Simulation summary

compound  space group  case  theory  result  measured
Sm2Ni3Si5  Ibam  -  DFT (PBE)  length of lattice vector a 9.623 Å; length of lattice vector b 11.29 Å; lattice parameter c 5.704 Å  -
InGaO3  Cm  -3% uniaxial strain along [010]  DFT (PBEsol)  length of lattice vector a 12.31 Å; length of lattice vector b 3.084 Å; lattice parameter c 6.469 Å; volumetric mass density 6.539 g/cm³; mean NN distance 1.946 Å; shortest bond length from Ga to its first coordination sphere 1.856 Å  -
W4MoN5  Amm2  -  DFT (PBE)  length of lattice vector a 2.901 Å; length of lattice vector b 2.871 Å; lattice parameter c 24.84 Å; volumetric mass density 14.47 g/cm³; mean NN distance 2.193 Å; shortest bond length from Mo to its first coordination sphere 2.205 Å  -
β-Si3N4  -  +1% uniaxial strain along [0001]  DFT (PBEsol)  length of lattice vector a 7.613 Å; lattice parameter c 2.940 Å; volumetric mass density 3.157 g/cm³; mean NN distance 1.737 Å; shortest bond length from N to its first coordination sphere 1.734 Å; maximum distance from N to its first-shell neighbors 1.748 Å  unstrained Si3N4 (β, P63/m): a = 7.595, c = 2.902 Å (X-ray diffraction), density = 3200 kg/m³